[DFT-LDA] cadmium mercury telluride (Cd5Hg3Te8) (space group #6), under biaxial strain of -3% in the (010) plane (remark: doubtful): E_strain = 11.59 meV per atom
[PET-OMat-S (machine-learned potential)] zinc-blende InAs (space group #216), +1.5% uniaxial strain parallel to [111]: E_strain = 1.693 meV per atom, longitudinal stress in uniaxial tension (+) or compression (−) = 1.242 GPa
[MACE-MPA-0+D3(BJ) (machine-learned potential)] tungsten molybdenum sulfide (WMo3S8) (space group #25), under biaxial strain of +1% in the (010) plane: E_strain = 3.859 meV per atom, average in-plane stress (σxx + σyy)/2 (tensile > 0) = 3.373 GPa
[GFN1-xTB (tight binding)] NbW3S2Se6 (space group #8), under biaxial strain of +1.6% in the (001) plane, other dimensions fixed: E_strain = 3.897 meV per atom, average in-plane stress (σxx + σyy)/2 (tensile > 0) = 1.954 GPa
[PET-MAD-S 1.6+D3(BJ) (machine-learned potential)] marcasite-type RuSb2, under biaxial strain of -1.2% in the (001) plane: E_strain = 6.732 meV per atom, average in-plane stress (σxx + σyy)/2 (tensile > 0) = -4.341 GPa
[PBE+D4] zinc-blende GaSb (space group F-43m), +0.8% biaxial strain in the (110) plane: E_strain = 1.986 meV per atom, average in-plane stress (σxx + σyy)/2 (tensile > 0) = 0.780 GPa
[PET-MAD-S 1.6 (machine-learned potential)] B3 HfN, under biaxial strain of -1% in the (110) plane: E_strain = 2.125 meV per atom, average in-plane stress (σxx + σyy)/2 (tensile > 0) = -2.587 GPa
[GGA-PBEsol] wurtzite AlAs (space group #186), under biaxial strain of +3.6% in the (10-10) plane, other dimensions fixed: E_strain = 30.55 meV per atom, average in-plane stress (σxx + σyy)/2 (tensile > 0) = 5.444 GPa